DFT results

Compound  Space group  System  Theory  Remark  Result
W_Sc at the Al3Sc(111)//Ru(0001) CSL interface  -  one solute atom per 0.87 nm², with Ru strained 2.7% and 2.7% to fit a 3:13 surface-cell match at 16.1° rotation  DFT-r2SCAN  not checked against measurements; an idealized interface, with no sites tried inside the Ru; the conductor would break within itself first  free surface segregation energy, substitutional bulk Al3Sc reference, solute at the Ru fracture surface, negative for binding 1.81 eV
Mg at the Σ13 (510)[001] symmetric tilt grain boundary in fcc Al  -  one solute atom per 1.22 nm²  DFT-r2SCAN  only its sign was checked against measurements  Rice-Wang strengthening energy per solute atom (positive = strengthening, negative = embrittling), solute left at its as-cleaved site 0.31 eV; W_sep(segregated) − W_sep(clean), as-cleaved solute position 0.04 J m⁻²
zirconium trialuminide  I4/mmm  Cl randomly substituted for Zr, D023 phase, concentration of 23% on the Zr sublattice, or 5.8 per 100 total lattice sites  DFT-PBEsol  many defects may have changed form on relaxing  RMS atomic displacement from lattice sites 0.29 Å; ε_max, largest principal strain against the volume-matched perfect crystal, in any cell, ±2 pp 2.3 %
the reaction SiH3N(CH3)2* → N(CH3)2* + SiH3* on Si-terminated Mo3Si(110) precovered with 3.7 PF3 per nm²  -  1.35 nm² cell  r2SCAN+rVV10//rev-vdW-DF2  the same calculation in rev-vdW-DF2 missed its lab check on clean surfaces' barriers  apparent activation barrier, referenced to the gas-phase reactant -0.09 eV; ΔE_TS relative to the clean surface (gas-phase reference for both) 0.72 eV
the reaction Ti(CH3)2Cp2* → Ti(cyclo[CCHCHCHCH])(CH3)2(Cp)* + H* on Si-terminated C54-TiSi2(111) precovered with 8.8 Cl per nm²  -  1.82 nm² cell  harmonic transition-state theory on optB88-vdW//rev-vdW-DF2  the same calculation in rev-vdW-DF2 missed its lab check on clean surfaces' barriers; the surface itself rearranges; the layer rearranges into a lower form than its reference; the barrier may be far too high, as the path may not begin at the reactant's lowest pose; counts from the reactant's rearranged layer; the top may be too high, as its layer is in a higher form than the reactant's; may include a further rebuilding of the surface; may be too fast, as any rise to the separated fragments isn't counted  log10 of the forward rate coefficient in s⁻¹ at 200 °C -15.5; log10 of the forward rate coefficient in s⁻¹ at 300 °C -10.4; log10 of the forward rate coefficient in s⁻¹ at 400 °C -6.8
(110)-oriented germanium in which every top surface atom carries one F atom  -  etch step (*Ge)GeF3 + HF(g) → *GeH + GeF4(g) (HF breaking the last Ge-Ge back bond; once the site has reacted with 2 F2), cell area 1.36 nm²  r2SCAN+rVV10  this method missed its lab check on barriers  reaction barrier measured from the adsorbed initial state 1.97 eV; transition-state energy relative to the separated reactants 1.71 eV
amorphous mixed oxide of indium, gallium and zinc in the atomic proportions 2:1:3  -  In atom (with a share of the trapped electrons; neighbours O at 2.16, 2.20, 2.25 and 2.29 Å; nearest metal Ga at 2.70 Å; 5.56 Å from the defect) at an O vacancy holding one H (charge -1; as H on metal; the missing O was bonded to 2 In, 1 Ga and 1 Zn; nearest metals In at 2.0 Å, In at 2.2 Å, Zn at 2.5 Å, Ga at 3.0 Å and Zn at 3.1 Å)  DFT-r2SCAN  not checked against measurements; a learned potential made the glass; metals trap two of the electrons, and in HSE06 such forms are almost never as stable as charge +1; without the cell's charged background, about 0.2 eV higher per unit of positive charge; with the core hole its sign may differ  In 1s binding energy shift in the initial-state approximation, relative to the In mean in the pristine film 0.17 eV; initial-state In 1s core-level binding energy shift relative to the same atom in the defect-free structure -0.57 eV
dinickel silicide  Pnma  substitutional cadmium on the nickel site (Cd_{Ni}), energetically preferred site among the inequivalent ones  DFT-r2SCAN  not checked against measurements  defect formation energy of dissolved Cd, chemical potentials fixed by bulk Cd and bulk Ni 2.71 eV